r2SCAN + T-matrix predicts that the aluminum monovacancy (V_Al) in α-aluminum(III) oxide (charge state -3) (remark: not checked against measurements; the defect's scattering is probably a little low; a charged defect's resonance can depend on the cell's size; the change in the bonds probably reaches beyond the atoms calculated; a lower structure may have been missed; this charge state may not be the stable one) has a first (lowest) phonon-scattering resonance frequency, from phase shifts, whether sharp or broad of 7.4 THz.
ωB97X-D3(BJ) gives gaseous Ti(OMe)4(AsH3) (name: (arsine)tetramethoxotitanium) a ZPE of 5.211 eV.
HSE06 (partly with r2SCAN force constants) + T-matrix and Boltzmann transport gives Se on O's site in monoclinic HfO2 (P21/c) (threefold O site, neutral, Se relaxed off the site, 1e20 defects/cm³, axes a < b < c) (remark: the same calculation in r2SCAN missed its lab check; the host's anharmonic force constants fit less well than usual) an a-axis phonon thermal conductivity at 300 K of 10.6 W/mK, a κph (∥ b, T = 300 K) of 11.2 W/mK and a κph (⊥ ab, T = 300 K) of 9.19 W/mK.
r2SCAN gives a copper substitutional on hafnium (CuHf) in hafnon (hafnium(IV) silicate) (charge -3, atom: Hf with 8 O at 2.00 to 2.37 Å, 3.5 Å from the defect) a net Bader charge on Hf in the ground state of 2.73 e.
DD-PBE0 on HSE06 geometries predicts that a magnesium substitutional on germanium (MgGe) in hexagonal germanium(IV) oxide (charge +1, spin 3/2, about C2 symmetry, nucleus: Ge with 4 O at 1.73 to 1.75 Å, 4.03 Å from the atom with the most spin, mean of 2 alike) (remark: a lower, rearranged state exists; the ground state is unsure) has a ⁷³Ge quadrupolar coupling constant of 10.5 MHz and a net spin within the atom's Voronoi cell of -0.007 electrons.
PBEsol predicts that F atoms randomly occupying interstitial sites in copper dialuminide (I4/mcm) (concentration of 2.9 per 100 host sites) has an RMS atomic displacement from lattice sites of 0.12 Å, a largest principal strain against the perfect crystal at equal volume, in any cell, uncertain by up to 2 points of 1.6 % and an average CN (interstitial–Al) of 2.
r2SCAN-D4/SMD//B3LYP-D4 predicts that silicon cluster Si(SiH3)F2-H: Si-H cleavage by aqueous OH⁻ with N(CH3)4⁺ (1 M pre-complexed etchant, +3 explicit H2O, associative route, alternative to the lowest route found) (remark: this method missed its lab check; rough, as a constrained structure stands in for a saddle) has a ΔG‡(25 °C, largest rise from reactants or any earlier minimum) of 48.3 kJ/mol.
r2SCAN+rVV10//rev-vdW-DF2 predicts that the reaction Hf(CH3OH)(MeCp)2(NH2)* → Hf(MeCp)2(NH2)* + CH3OH* on Hf/N-terminated HfN(100) (remark: this method puts whole depositions too far uphill) has a reaction energy for separately adsorbed reactants and products of -0.40 eV.